PET-OMat-S (machine-learned potential) run on SnSi2Ge3 [P3m1], neutral tin-on-germanium antisite defect (SnGe) (site 2 of 6), 48 atoms per supercell, pure elements as reference finished: defect formation energy = 0.2 eV
DFT-r2SCAN run on In3Al2GaAs3Sb3 [Cm], germanium replacing indium (GeIn) (site 2 of 2), x_Ge = 11.1% finished: unit-cell parameter a = 7.485 Å, length of lattice vector b = 12.95 Å, cell length c = 7.522 Å, average bond length at the dopant site (4 nearest neighbors) = 2.600 Å, volumetric strain based on volume per atom = -0.579 %
MACE-MPA-0 (machine-learned potential) run on Co4MnW3P4 [Pm] finished: E_f = -0.5 eV/atom
PET-MAD-S 1.6 (machine-learned potential) run on VNbSe5 [P2/m] finished: highest Γ-point phonon frequency of the simulation cell = 353.7 cm^-1
DFT-HSE06 run on HfSSe [P3m1], 2D sheet, 4-layer-thick film finished: computed minimum direct band gap = 2.290 eV
rSCAN run on Sb2Se3 (diantimony triselenide) [Pnma], 2D sheet, 2-layer-thick film (remark: doubtful) finished: electron band mass = 0.20 mₑ
revPBE run on PtPdSi2 [Pmn21], (100) face, d_slab = 7.1 Å (remark: doubtful: it includes the strain energy of another functional's geometry) finished: surface energy σ = 1.3 J/m²
DFT-PBE run on GaAl2N3 [Cm], silicon replacing gallium (SiGa) (site 2 of 2), 1 in every 6 substituted finished: unit-cell parameter a = 11.58 Å, length of lattice vector b = 3.158 Å, cell length c = 7.484 Å, average bond length at the dopant site (4 nearest neighbors) = 1.793 Å, volumetric strain based on volume per atom = 0.030 %
optB86b-vdW run on K2Au3 [Immm], (100) face, d_slab = 9.7 Å (remark: doubtful: it includes the strain energy of another functional's geometry) finished: surface energy σ = 0.5 J/m²
DFT-PBE run on GeSi2 [C2/c], (001) face, H-terminated 6.5 Å slab finished: ionization potential = 4.7 eV
DFT-r2SCAN run on Li2MgBi [P4/mmm] finished: cell volume per atom = 21 Å3/atom
MACE-MPA-0 (machine-learned potential) run on Zr2CN [R-3m], (11-20) surface, 9.8 Å film finished: surface energy σ = 2.8 J/m²